Relaxed structures from a DFT study of the gas-phase ligand exchange Pt(CH3)2(cod) + Al(CH3)2Cl → Pt(CH3)(cod)Cl + Al(CH3)3; cod: 1,5-cyclooctadiene

They can include metastable forms and fragments. Learned potentials proposed many of the starting structures.

The reactants' complex (1 Al, 12 C, 1 Cl, 24 H and 1 Pt atoms, singlet), relaxed in ωB97X-D3(BJ):
39
pbc="F F F"
Pt -0.069 -0.432 -0.635
C 0.536 0.269 -2.464
H 1.426 0.915 -2.387
H -0.231 0.796 -3.043
H 0.819 -0.637 -3.03
C -2.011 -0.203 -1.249
H -2.144 -1.02 -1.981
H -2.73 -0.349 -0.428
H -2.271 0.726 -1.775
C -0.639 -1.916 1.003
H -1.595 -2.29 0.624
C -0.633 -0.66 1.568
H -1.585 -0.126 1.618
C 0.488 -0.047 2.373
H 0.396 -0.376 3.425
H 0.335 1.04 2.372
C 1.91 -0.339 1.857
H 2.3 -1.274 2.286
H 2.568 0.465 2.216
C 2.042 -0.395 0.346
H 2.492 0.482 -0.122
C 1.909 -1.522 -0.432
H 2.317 -1.471 -1.446
C 1.509 -2.909 0.025
H 2.413 -3.471 0.321
H 1.1 -3.438 -0.851
C 0.473 -2.941 1.162
H 0.961 -2.801 2.136
H 0.019 -3.943 1.192
Al -0.612 2.177 -0.424
C -1.989 2.339 0.972
H -2.264 3.409 0.997
H -1.658 2.083 1.991
H -2.914 1.78 0.757
C -0.946 3.143 -2.096
H -0.06 3.191 -2.748
H -1.192 4.183 -1.814
H -1.79 2.767 -2.697
Cl 1.32 2.795 0.377
